Within r2SCAN, Hf5O9S [Pca21] is found to have a ΔHf of -3.57 eV/atom.
cubic Ni6 Pt1 Sb1 [Fm-3m] was studied in r2SCAN, where its ΔHf equals -0.07 eV/atom.
Within r2SCAN+U, cubic F3 Mn1 Tl1 [Pm-3m] is found to have a ΔHf of -2.58 eV/atom.
Within r2SCAN+D4, monoclinic Bi3 S6 Sb1 [Cm] is found to have a ΔHf of -0.37 eV/atom.
monoclinic B1 F5 Ni1 [C2/c] was studied in r2SCAN+U, where its ΔHf equals -2.72 eV/atom.
Within r2SCAN, RhCu12Ga3 [Pmm2] is found to have a ΔHf of -0.12 eV/atom.
monoclinic O5 S1 Sr6 [C2/m] was studied in r2SCAN, where its ΔHf equals -2.80 eV/atom.
cubic As7 Ga32 N1 P24 [P-43m] was studied in r2SCANh, where its ΔHf equals -0.51 eV/atom.
monoclinic Cu1 O1 [P2_1/c] was studied in r2SCAN+U+rVV10, where its ΔHf equals -0.80 eV/atom. Experimentally, Cu1 O1 (monoclinic, C2/c) has a formation enthalpy of -155 kJ/mol (298 K).
Within r2SCAN, tetragonal Al33 Co13 Ti12 Zn1 [P4/mmm] is found to have a ΔHf of -0.49 eV/atom.
Ba6Mg2Bi [P-62m] was studied in r2SCAN+rVV10, where its ΔHf equals -0.32 eV/atom.
Within r2SCAN, trigonal Ba1 S2 Zn1 [P3_121] is found to have a ΔHf of -1.66 eV/atom.